Compound, Symmetry, System, Functional, Remark, ΔE_f [eV]
Zr3Se2Te4, P-3m1, "neutral Se vacancy, relative to the pure elements, supercell of 36 atoms", r²SCAN+rVV10, doubtful: it includes the strain energy of another functional's geometry, 3.92
InGa3PAs3, Pmm2, "neutral antisite As on the In sublattice, relative to the pure elements, supercell of 32 atoms", PBEsol, -, 1.75
Ti2AgAl3, Amm2, "neutral antisite Ag on the Al sublattice (site 2 of 3), relative to the pure elements, supercell of 36 atoms", r²SCAN, -, 0.80
LaIrPdGa2, P4/nmm, "neutral Pd vacancy, relative to the pure elements, supercell of 30 atoms", HSE06, doubtful: it includes the strain energy of another functional's geometry, 1.54
In3Ga5Se5S3, P3m1, "neutral S-on-Se antisite (site 2 of 5), 64-atom cell, from the pure elements", r²SCAN+D4, -, -0.21
Sn2GeS2Se4, P3m1, "neutral F in an interstitial position, relative to the pure elements, supercell of 36 atoms", SevenNet-0 (machine-learned potential), doubtful: it includes the strain energy of another functional's geometry, -1.71
PtCu3, Pm-3m, "neutral Pt vacancy, 32-atom cell, Cu-rich", MACE-MPA-0 (machine-learned potential), -, 1.24
V3S5, P1, "neutral S vacancy (site 1 of 10), V-rich limit, 32-atom supercell", PET-OMat-S (machine-learned potential), -, 1.18
Sc4Rh2PdZn, R-3m, "neutral Zn vacancy, 32-atom cell, from the pure elements", r²SCAN, -, 0.76
MgHg3Se2Te2, Cmm2, "neutral antisite Hg on the Mg sublattice, relative to the pure elements, supercell of 32 atoms", HSE06, doubtful: it includes the strain energy of another functional's geometry, 1.80
YScN2, C2/m, "neutral Sc vacancy (site 1 of 2), 32-atom cell, from the pure elements", SevenNet-l3i5+D3(BJ) (machine-learned potential), -, 8.41
MgScAlO4, Imma, "neutral F in an interstitial position, relative to the pure elements, supercell of 28 atoms", SevenNet-l3i5 (machine-learned potential), -, 0.60
LaCu2Sb2S2O4, I4/mmm, "neutral Cu vacancy, 44-atom cell, from the pure elements", HSE06+D3(BJ), doubtful: it includes the strain energy of another functional's geometry, 1.78
Cd3Zn3S4Te2, P3m1, "neutral antisite Te on the S sublattice (site 2 of 4), relative to the pure elements, supercell of 36 atoms", r²SCAN, -, 0.95
FeNi3B2, C2, "neutral B vacancy (next to 2 B, 4 Fe and 4 Ni), 36-atom cell, from the pure elements", HSE06, doubtful: it includes the strain energy of another functional's geometry, 0.54
La5Ge2Te, Fmmm, "neutral Te interstitial, 32-atom cell, from the pure elements", BEEF-vdW, doubtful: it includes the strain energy of another functional's geometry, 0.22
InGa2P3, P2, "neutral P vacancy (next to 3 Ga and 1 In), 24-atom cell, from the pure elements", PBEsol, -, 2.64
Ba2Ta5O9, P4/mmm, "neutral Ta vacancy (6-fold site), relative to the pure elements, supercell of 32 atoms", MACE-MPA-0 (machine-learned potential), -, 2.47
SrCuGe, P-6m2, "neutral Cu vacancy, relative to the pure elements, supercell of 24 atoms", HSE06, doubtful: it includes the strain energy of another functional's geometry, 1.01
WNi7, P-6m2, "neutral antisite W on the Ni sublattice (site 3 of 3), W-rich limit, 24-atom supercell", PBEsol, -, 0.61
TiZrCN, R3m, "neutral Ti-on-Zr antisite, 28-atom cell, from the pure elements", MACE-MPA-0 (machine-learned potential), -, 0.04
TiPdNi4, F-43m, "neutral Pd vacancy, relative to the pure elements, supercell of 24 atoms", MACE-MPA-0 (machine-learned potential), -, 2.31
SrPtWO6, P312, "neutral O vacancy, 27-atom cell, from the pure elements", optB86b-vdW, doubtful: it includes the strain energy of another functional's geometry, 2.58
Ta6Nb2CN3, P2/m, "neutral Ta vacancy (site 2 of 3), relative to the pure elements, supercell of 24 atoms", r²SCAN, -, 2.59
Sc2InAl3N6, P-3m1, "neutral antisite In on the Sc sublattice, relative to the pure elements, supercell of 48 atoms", HSE06, doubtful: it includes the strain energy of another functional's geometry, 5.04
BaCaIrGa, R3m, "neutral antisite Ga on the Ir sublattice, relative to the pure elements, supercell of 28 atoms", HSE06, doubtful: it includes the strain energy of another functional's geometry, 0.41
In3AlSb4, Pm, "neutral Al vacancy, relative to the pure elements, supercell of 32 atoms", MS1, doubtful: it includes the strain energy of another functional's geometry, 2.66
K4PbF6, R-3c, "neutral Cu interstitial, 44-atom cell, from the pure elements", HSE06, doubtful: it includes the strain energy of another functional's geometry, 2.33
LaAuGa2, R-3m, "neutral antisite Ga on the Au sublattice, relative to the pure elements, supercell of 32 atoms", r²SCAN+SOC, -, 0.52
TiNbMo14, Cmmm, "neutral Mo vacancy (site 1 of 6), relative to the pure elements, supercell of 32 atoms", vdW-DF3-opt2, doubtful: it includes the strain energy of another functional's geometry, 3.76
Ge7Si5C2, R3m, "neutral C interstitial, 42-atom cell, from the pure elements", PBEsol, -, 1.97
In3Al5N8, Cm, "neutral N vacancy (site 5 of 8), relative to the pure elements, supercell of 48 atoms", HSE06, doubtful: it includes the strain energy of another functional's geometry, 2.47